RbTl₂NbBr₈ (rubidium thallium niobium bromide) [P2/m]
functional: r²SCAN+rVV10
Nb–Br nearest-neighbor distance: 2.50 Å
Tl–Br nearest-neighbor distance: 3.03 Å
Rb–Br nearest-neighbor distance: 3.49 Å

intermetallic TiFe₄Ga [F-43m]
functional: DFT-r2SCAN
mean Bader basin volume V_Bader of Ti: 10.4 Å³
mean Bader basin volume V_Bader of Fe: 12.8 Å³
mean Bader basin volume V_Bader of Ga: 14.8 Å³

C₆H₁₄S₂Te [P-1]
functional: r²SCAN+rVV10 shifted to the HSE06 gap
refractive index n for 589 nm light polarised nearly normal to the b–c plane: 1.78
refractive index n for 589 nm light polarised at 5° to the c axis: 1.99
principal refractive index at 589 nm (6° from b): 2.17

AgCrZrS₄ (silver chromium zirconium sulfide) [P2/m]
functional: r²SCAN shifted to the HSE06 gap
computed excess of the optical onset over the energy gap: 0.06 eV
direct-transition absorption onset at α = 10 × 10⁴ cm⁻¹: 2.10 eV
589 nm absorption coefficient due to k-conserving transitions: 10 per μm
ideal solar cell efficiency for a 0.5 μm thick absorber with direct absorption only: 31.2 %

TmPt2Sn [P63/mmc]
functional: DFT-r2SCAN
atomic volume: 19.6 Å^3/atom

LaAg₂Al₄Si (lanthanum silver aluminum silicide) [P4/nmm]
functional: DFT-r2SCAN
absorptive part of the interband relative permittivity at 3 eV: 22
absorptive part of the interband relative permittivity at 5 eV: 6.0

K2Na(O2)4 [P-1]
functional: DFT-HSE06
computed bandgap: 0.63 eV

Sr₂Rh₄Sb₃ (strontium rhodium antimonide) [Cmce]
functional: DFT-r2SCAN
absorption cross section per unit volume of a small sphere in water from 400 to 700 nm: 23 μm²/μm³
absorption cross section per unit volume of a small sphere in water from 700 to 1350 nm: 7.0 μm²/μm³

Br2 Cl1 Ge1 Rb1 [P4/mmm]
functional: r²SCAN+rVV10
Rb 4p electron count per atom (filled states): 6.0
occupied Rb 4p band center relative to the valence band maximum: -11.87 eV
Ge 4s electron count per atom (filled states): 1.9
occupied Ge 4s band center relative to the valence band maximum: -7.69 eV
Ge 4p electron count per atom (filled states): 1.7
Br 4p electron count per atom (filled states): 5.4

Ca₂CeF₈ (calcium cerium fluoride) [C2/m]
functional: r²SCAN shifted to the HSE06 gap
refractive index n_b at 589 nm: 1.63
real part of the refractive index at 589 nm with the electric field 9° off the a axis: 1.67
refractive index at 589 nm nearly normal to the ab plane: 1.71

FeGa3 [P42/mnm]
functional: DFT-r2SCAN
V_zz(Fe): 1.47 ×10²¹ V/m²
Fe quadrupolar asymmetry parameter η_Q: 0.11

Ca₃PdSi₃ (calcium palladium silicide) [Cmcm]
functional: DFT-r2SCAN
ρλ along the worst axis: 106 ×10⁻¹⁶ Ω m²

BaCaSb₄ (barium calcium antimonide) [Pm]
functional: r²SCAN+rVV10
single-crystal elastic constant C46: 0.1 GPa

intermetallic WIr₅Ga₄ [P4/mmm]
functional: DFT-r2SCAN
V_zz(W): 7.45 ×10²¹ V/m²
W quadrupolar asymmetry parameter η_Q: 0.00

YZr₉O₂₀ (yttrium zirconium oxide) [P1]
functional: DFT-r2SCAN
incompressibility K: 153 GPa

orthorhombic AgTaO3 [Cmcm]
functional: DFT-HSE06
computed bandgap: 3.27 eV